Simulation summary

r2SCAN+rVV10 run on BaSr2Pd [Cmcm, #63] finished: quadrupole coupling size (Sr) = 17.3 MHz, highest NQR line (Sr) = 2.85 MHz, field gradient Vzz (Pd) = -7.45 ×10²¹ V/m², field gradient's asymmetry (Pd) = 0.66, quadrupole coupling size (Pd) = 119 MHz, highest NQR line (Pd) = 33.3 MHz
r2SCAN run on Nb4Ir3Pt [P2/m] finished: bulk modulus = 266 GPa
r2SCAN+U run on LiCo(CO3)2 [R-3] finished: hole mass (in the ab plane) = 2.9 m_e, hole mass (along c) = 3.5 m_e
HSE06 run on RbRu2(P2O7)2 [P-1, #2] finished: theoretical band gap = 1.1 eV
HSE06 run on Na4H3Cl [R-3m, #166] finished: theoretical least direct gap = 5.03 eV, theoretical band gap with spin-orbit coupling = 4.92 eV
r2SCAN shifted to the HSE06 gap run on La2TeO6 [P212121] finished: refractive index at long wavelengths = 1.91, electronic permittivity = 3.64, refractive index at 589 nm = 1.94, birefringence at long wavelengths = 0.018, birefringence at 589 nm = 0.018, Abbe number = 44
r2SCAN+rVV10 run on C18H14BrNO2S [P-1, #2] finished: mean electron effective mass = 20.00 electron masses
r2SCAN+rVV10 run on NaSnSbTe3 [P3m1, #156] finished: formation energy = -0.4 eV per atom